DFT results

GGA-PBEsol run on SrC2N2Se2 [C2/c], on the lattice of CaC2N2Se2 finished: calculated bandgap energy = 2.99 eV